Computed values

Calculations on PbNi9Ge2 (space group P-3m1) with DFT (r2SCAN) yield a formation energy of -0.07 eV per atom. With HISS, we obtain for Sr3ScCrO6 (space group R-3c) (remark: not the ground state) a calculated widest gap near the Fermi level of 5.208 eV, a calculated gap between filled and empty levels of 5.208 eV and a largest spin moment on one atom of 2.590 μB. Calculations on Ta6Nb5 (space group C2/m) with DFT-PBEsol yield a density of states within about 0.4 eV of the Fermi level of 1.342 states/eV per atom, a shear modulus (Hill average) of 55.17 GPa, a Young's modulus (Hill average) of 151.3 GPa, a Poisson's ratio (Hill average) of 0.371, a longitudinal speed of sound in a polycrystal of 4.503 km/s and a transverse speed of sound in a polycrystal of 2.038 km/s. Calculations on Cu2SiS3 (space group Imm2) with r²SCAN+D4 yield a volume of 17.2 Å³ per atom. With DFT-PBEsol, we obtain for the (110) surface of Nb5Mo4 (space group I4/mmm) (13.6 Å film) a work function of 4.56 eV. Calculations on a (010)-oriented surface of HfCu2Sr2Se5 (space group C2/m) (t_film = 6.0 Å) with DFT-PBEsol yield a surface energy of 0.74 J/m². Calculations on ordered Zn0.4Cd0.6Se0.2Te0.8 (space group P1) with DFT (r2SCAN) yield a hole mass (harmonic mean over directions) of 0.235 m_e. With r²SCAN+rVV10, we obtain for a Na_Mn center in D019 GaMn3 (1 in every 18 substituted) (remark: not the ground state; doubtful: it includes the strain energy of another functional's geometry) a substitution energy of 1.50 eV. With PBEsol0, we obtain for a neutral As_Sb center (site 1 of 2) in Al6P3AsSb2 (space group Pm) (24-site supercell) a calculated widest gap near the Fermi level of 2.026 eV and a calculated gap between filled and empty levels of 2.026 eV. With hybrid DFT (HSE06), we obtain for MgSc4In3 (space group Pmma) a density of states within about 0.4 eV of the Fermi level of 0.516 states/eV per atom. Calculations on In10ReMnLa2 (space group I4/mmm) with DFT (LDA) yield a density of states within about 0.4 eV of the Fermi level of 0.641 states/eV per atom, a spin polarisation near the Fermi level of -33.18 % and a largest spin moment on one atom of 2.881 μB. With DFT (LDA), we obtain for a (001)-oriented surface of Fe4Mn (space group Fmmm) (t_film = 9.9 Å) a net magnetic moment of 1.92 μB per atom. With optB86b-vdW, we obtain for a Cd_Ti center in B1 titanium carbide (1 in every 16 substituted) a density of states within about 0.4 eV of the Fermi level of 0.234 states/eV per atom. With AM05, we obtain for a (0001)-oriented surface of Al3Mo2V2 (space group R-3m) (t_film = 18.4 Å) a work function of 4.15 eV. Calculations on a neutral Ga_Hf center in Ga9Hf2Mg (space group P4/mmm) (24-site supercell) with hybrid DFT (HSE06) yield a density of states within about 0.4 eV of the Fermi level of 0.350 states/eV per atom. Calculations on NiTaSrAs2 (space group F222) with DFT (r2SCAN) yield a bulk modulus of 79 GPa.